Simulation summary

DFT (r2SCAN) gives LaYScGaC (No. 47) ((001)-plane biaxial strain: +1.6%) a longest distance from Sc to its first shell of neighbours of 2.305 Å and a strain normal to the (001) plane of -0.803 %.

DFT (r2SCAN) predicts that Y5ScSb6 (No. 12) ((001)-plane biaxial strain: -0.75%) has a longest distance from Sc to its first shell of neighbours of 3.010 Å and a strain normal to the (001) plane of 0.666 %.

DFT (r2SCAN) gives Sc3Se2S2 (No. 12) (-1% [010] uniaxial strain) a longest distance from Sc to its first shell of neighbours of 2.777 Å and a mean transverse strain of 0.268 %.

DFT (r2SCAN) gives Y6ScInN8 (No. 10) ((100)-plane biaxial strain: -1%) a longest distance from Sc to its first shell of neighbours of 2.371 Å and a strain normal to the (100) plane of 0.655 %.

DFT (r2SCAN) gives ScTaC2 (No. 59) (-1% [100] uniaxial strain) a longest distance from Sc to its first shell of neighbours of 2.352 Å and a mean transverse strain of 0.196 %.

DFT (r2SCAN) gives Ba3Sc2Bi4 (No. 12) ((100)-plane biaxial strain: +1.5%) a longest distance from Sc to its first shell of neighbours of 3.027 Å and a strain normal to the (100) plane of -1.153 %.

DFT (PBEsol) predicts that ScBiO3 (Cc) (at 2.5 GPa) has a longest distance from Sc to its first shell of neighbours of 2.125 Å and a change in volume of -2.468 %.

r²SCAN+D3(BJ) predicts that Sc2Si4O11 (No. 2) (+1.6% [100] uniaxial strain) has a longest distance from Sc to its first shell of neighbours of 2.088 Å and a mean transverse strain of -0.514 %.

DFT (r2SCAN) gives Sc3Hf2ZrRu3Ir3 (No. 44) a longest distance from Sc to its first shell of neighbours of 2.808 Å.

HSE06+D3 gives Sc6S2Se2Te5 (C2/m) (at 1 GPa) (remark: doubtful: the result may have an error that comes from the set-up or the analysis) a longest distance from Sc to its first shell of neighbours of 2.963 Å.

DFT (r2SCAN) gives CrB-type ScSi (Cmcm) (at 8 GPa) a longest distance from Sc to its first shell of neighbours of 2.897 Å and a change in volume of -6.356 %.